Calculated properties

SrInGaO4 [P2/c]; DFT-r2SCAN; net magnetization 0.0 μB per atom
Ni3Sn-type ZrNi3; DFT-r2SCAN; net magnetization 0.0 μB per atom
tetragonal TmFe4Al8 [I4/mmm, no. 139]; DFT-r2SCAN (remark: 4f moments left out); net magnetization 0.5 μB per atom
trigonal PtGaTaTe5 [P-3m1, no. 164]; r2SCAN+rVV10 (remark: the magnetic order is undecided); net magnetization 0.0 μB per atom
Mn2HSBr [I4mm]; r2SCAN+rVV10; net magnetization 0.0 μB per atom
ZnGeC [P21/c]; DFT-r2SCAN; net magnetization 0.0 μB per atom
NiPd2O3 [P42/mmc]; r2SCAN+U (remark: the magnetic order is undecided); net magnetization 0.1 μB per atom
rhombohedral NiHfS3 [R-3m, no. 166]; r2SCAN+rVV10; net magnetization 0.0 μB per atom
orthorhombic BaTiAs2 [Cccm, no. 66]; DFT-r2SCAN; net magnetization 0.0 μB per atom
monoclinic ZnBe2Si3N6 [Pm, no. 6]; DFT-r2SCAN; net magnetization 0.0 μB per atom
triclinic Ge2TaSe4 [P1, no. 1]; r2SCAN+rVV10; net magnetization 0.0 μB per atom
CaB2H8 [Fddd]; DFT-r2SCAN; net magnetization 0.0 μB per atom
hexagonal yttrium orthophosphate; DFT-r2SCAN; net magnetization 0.0 μB per atom
MgHfMn2 [Cm]; DFT-r2SCAN (remark: the magnetic order is undecided); net magnetization 0.0 μB per atom
monoclinic GeSb2Se5 [P21/c, no. 14]; HSE06+D3; net magnetization 0.0 μB per atom
BiSiTe3 [R-3]; r2SCAN+rVV10; net magnetization 0.0 μB per atom